{"formula": "In2BiAs", "sg": "I-42d, no. 122", "xc": "r²SCAN+rVV10", "remark": "without LO-TO splitting", "highest zone-center phonon frequency [cm-1]": 212}
{"formula": "SnVS3", "sg": "Pnma", "xc": "r²SCAN+rVV10", "mean on site force constant (Sn) [N/m]": 87, "mean on site force constant (V) [N/m]": 121, "mean on site force constant (S) [N/m]": 115}
{"formula": "Ba2CdAs2", "sg": "Cmc21, no. 36", "xc": "r²SCAN+rVV10", "computed band gap [eV]": 0.78}
{"formula": "VBSe3", "sg": "R-3, no. 148", "case": "at 600 K", "xc": "r²SCAN+rVV10", "frequency below which heat is carried (50%) [cm-1]": 54, "frequency below which heat is carried (90%) [cm-1]": 130}